Computed values

ilmenite-type ZnSnO₃(101̄1) [No. 148], 4.4 Å thick by r2SCAN+D3(BJ)-ATM => electron affinity 4.9 eV
orthorhombic Y₂S₂Se(100) [No. 71], 12.0 Å thick by HSE06 hybrid DFT => electron affinity 3.0 eV
MgCdS2 [Pmc21], (110) surface, 14.1 Å film by DFT-LDA => electron affinity 4.3 eV
SnTaO3 [C2], (100) surface, 10.3 Å film by DFT (PBEsol) => electron affinity 4.9 eV
Ga2AsSb [P21], (100) surface, 3.8 Å film by HSE06 hybrid DFT (remark: doubtful: this k-mesh is coarse for a metal) => electron affinity 3.7 eV
Cs2HOCl, (010) film, about 9 Å thick (on the ordered crystal's own axes), with K for the outermost Cs by HISS => electron affinity 1.1 eV
GeTe2 [I-42d], (110) surface, 10.3 Å film by HSE12 => electron affinity 4.6 eV
rhombohedral CrS₂ [No. 160], sheet, 2-layer slab by HISS => electron affinity 5.4 eV
tetragonal InAl₄PSb₄(100) [No. 82], 9.6 Å thick by WC => electron affinity 4.3 eV
BaVF6 [R-3m], (11-20) surface, 3.7 Å film by HSE06 hybrid DFT => electron affinity 4.6 eV
rhombohedral InGa₄P₂Sb₃(112̄0) [No. 160], 6.3 Å thick by HSE06 hybrid DFT => electron affinity 4.5 eV
Ge2STe [P21/m], (110) surface, 16.4 Å film by SCAN+rVV10 => electron affinity 4.4 eV
YAgS2 [P-421m], (001) surface, 8.2 Å film by DFT (PBEsol) => electron affinity 3.6 eV
triclinic Ba₂Se₃(001) [No. 2], 13.0 Å thick by DFT-LDA => electron affinity 2.8 eV
monoclinic Cd₃HgSeTe₃(010) [No. 8], 6.8 Å thick by r2SCAN meta-GGA => electron affinity 3.9 eV
monoclinic Bi₂Sb₄SeTe₈ [No. 8], sheet, 2-layer slab by HSE06+D3 (remark: doubtful) => electron affinity 4.2 eV